Simulation summary

Task: estimate the DD-PBE0 on HSE06 geometries result for Ti on Hf's site in monoclinic HfO2 (space group P21/c) (charge -2, spin 1, about C1 symmetry, nucleus: Ti with 7 O at 2.14 to 2.34 Å, part of the defect and with the most spin) (remark: transition-metal guests' couplings missed their lab check; much of the isotropic part may be the PAW potential's error; the orbital term is left out, and may be large).
Answer: isotropic ⁴⁷Ti hyperfine coupling a 39.3 MHz

Task: estimate the r2SCAN result for substitutional Cu on the Ta site in amorphous Ta2N (averaged over sites) (remark: not checked against measurements; a learned potential made the glass; some hops differ from the host atom's; only 1 site gave a value; sites were chosen for an easy hop of the host's atom).
Answer: binding energy to a neighbouring Ta vacancy (positive if they attract) -0.13 eV and activation energy of the vacancy hop relative to Ta's own (barrier difference less binding) -0.32 eV

Q: What does r2SCAN give for Ta_{Al} in YAl3N4 (space group Cm) (ordered-alloy cell, site 2a, N coordination number 4, mean interatomic distance to these N atoms 1.95 Å) (remark: the spin is unsure)?
A: The unpaired electrons (charge +2) is 0.0, the unpaired electrons (charge +1) is 1, the unpaired electrons (charge 0) is 0.0 and the local moment on the Ta atom (charge +1, in its PAW sphere) is 0.47 μB.

Q: What does ωB97M-V//ωB97X-D3(BJ) give for the SiH + I⁻ channel of DEA to gaseous SiHI (remark: not checked against measurements)?
A: The thermochemical threshold energy at 0 K is 0.06 eV.

Task: estimate the PBEsol + transition-state theory with r2SCAN vibrations result for an extra Si atom adsorbed on the terminating Si layer of ThSi2-type LaSi2(101) (bulk-terminated surface) (remark: the same calculation in r2SCAN missed its lab check on pure metals' adatoms; its lowest form is Si vacancy plus 2 × Si adatom; a lower path may exist; another, rearranged cut of this plane is lower; this ideal face wouldn't be stable in equilibrium).
Answer: log10 of the defect's own diffusion coefficient in cm²/s at 300 °C (along [010]) -9.3

Q: What does LAK on r2SCAN geometries give for an In atom (neighbours O at 2.05, 2.07, 2.10, 2.10 and 2.34 Å; nearest metal Ga at 3.12 Å; 5.44 Å from the defect) at an O vacancy (charge +1; the missing O was bonded to 3 In and 1 Zn; nearest metals Zn at 1.9 Å, In at 2.0 Å, In at 2.4 Å, In at 2.7 Å and Zn at 3.5 Å) in amorphous In-Ga-Zn oxide (In:Ga:Zn = 2:1:1) (remark: a learned potential made the glass; this form is never the stable one in HSE06)?
A: The net s spin on the atom (in its PAW sphere) is 0.002 electrons, the net p spin on the atom (in its PAW sphere) is 0.001 electrons and the net d spin on the atom (in its PAW sphere) is 0.000 electrons.

Q: What does ωB97M-V/SMD//B3LYP-D4 give for the aqueous reaction HF + Si(OH)2(CH2Cl)(OSiH3) → SiH3(OH) + SiF(OH)2(CH2Cl) (undissociated molecules at 1 mol/L in pure water, no explicit solvent) (remark: checked against only a few measurements; the continuum hydrates HF too weakly)?
A: The Gibbs energy of reaction at 25 °C is -27.4 kJ/mol and the electronic energy of reaction is -21.0 kJ/mol.

Task: estimate the r2SCAN+rVV10 result for an SnS-type monolayer of GeS (at +1% biaxial strain, in a form with the cell's two metals shifted opposite ways, on the polar form's lattice) (remark: not checked against measurements).
Answer: energy relative to the polar form 247.92 meV per 4-atom cell

Task: estimate the RPBE//rev-vdW-DF2 result for sigma-phase Nb2Al (remark: not checked against measurements).
Answer: harmonic free energy of formation at 200 °C -0.272 eV/atom, harmonic free energy of formation at 300 °C -0.266 eV/atom and harmonic free energy of formation at 400 °C -0.261 eV/atom

Task: estimate the PBE0-D3(BJ)//ωB97X-D3(BJ) result for the gas-phase ion-pair formation e⁻ + TiF4(NCMe) → TiF4⁻ + MeCN⁺ + e⁻ (NCMe: acetonitrile) (remark: not checked against measurements).
Answer: thermochemical threshold energy at 0 K 10.72 eV

Task: estimate the optB88-vdW//rev-vdW-DF2 result for the reaction Al(C2H5)3* → Al(C2H5)2* + C2H5* on Al-terminated RuAl(100) precovered with 14.9 Al per nm² (1.07 nm² cell) (remark: the same calculation in rev-vdW-DF2 missed its lab check on clean surfaces' barriers; the layer is metastable; no saddle, as the path falls straight to the products; the top lies below the separated reactants or products).
Answer: energy of the proposed path's top relative to the gas-phase reactant -1.33 eV

Task: estimate the rev-vdW-DF2 result for the band of the symmetric Si-Cl stretch of Cl bonded to Si (mixed with the motion of the slab's own bonds; skeletal bend at Si bonded to three Cl and O; one mode per cell) at the reacting site after the step O-H* + SiCl4 → O-SiCl3* + HCl on hydroxylated α-Al2O3(0001), with 15.3 bridging OH per nm² (1.4 nm² cell) (remark: not checked against measurements; the product may have lower forms; less sure, as it couples to atoms that were held).
Answer: infrared intensity (per cell, field normal to the surface) 32 km/mol

Q: What does r2SCAN+rVV10 give for the removal of one surface atom as SiI(g) on Si(100)-(2×1), with one H on each dimer atom, after replacing 6.8 H per nm² by I (1.18 nm² cell) (remark: not checked against measurements; an upper bound)?
A: The removal energy (at the easiest site found, with any ligands taken from the surface) is 5.55 eV.

Q: What does scalar-relativistic r2SCAN give for an isolated neutral N–V atom pair (Φ = V/VC, with VC the bare-nucleus Coulomb repulsion, lowest electronic state found) (remark: not checked against measurements; r2SCAN's free V atom has a configuration that isn't the lowest in CCSD(T))?
A: The screening function (0.7 Å apart) is 0.0333, the screening function (0.8 Å apart) is 0.0204, the screening function (0.9 Å apart) is 0.0119, the screening function (1 Å apart) is 0.00647, the screening function (1.1 Å apart) is 0.00280 and the screening function (1.2 Å apart) is 0.000260.

Task: estimate the RPBE//rev-vdW-DF2 result for the reaction CHCCH* → CHCC* + H* on Co/Si-terminated CoSi2(110) (remark: not checked against measurements).
Answer: reaction energy (each species adsorbed separately) 0.29 eV

Q: What does transition-state theory on optB88-vdW//r2SCAN+rVV10 give for the reaction [C6H15O3Si]* + Ru(PhEt)(Et-chd) → [C6H15O3Si]Ru(PhEt)* + Et-chd (Ru(PhEt)(Et-chd) = (1-ethyl-1,4-cyclohexadiene)(ethylbenzene)ruthenium) at a full inhibitor layer of trimethoxy(propyl)silane (bound by Si(nPr)(OMe)3 → SiC6H15O3* + ½ H2; 1.9 per nm²), less one molecule per cell, on clean (0001) facet of Ru (A = 1.57 nm², P = 10 Pa) (remark: not checked against measurements; from a constrained structure, not a true saddle; the constraint may raise the top; with estimated vibrations)?
A: The log10 of the net rate per site in s⁻¹, ignoring competing reactions (150 °C) is -28.5, the log10 of the net rate per site in s⁻¹, ignoring competing reactions (250 °C) is -20.5 and the log10 of the net rate per site in s⁻¹, ignoring competing reactions (350 °C) is -16.9.